Simulation summary

| compound | space group | theory | result |
|---|---|---|---|
| CaOs2O6 | P-31m | r2SCAN meta-GGA | magnetic moment 0.67 μB/atom |
| strontium hydroxyfluoride | No. 1 | r²SCAN+rVV10 | cell volume per atom 12.2 Å3/atom |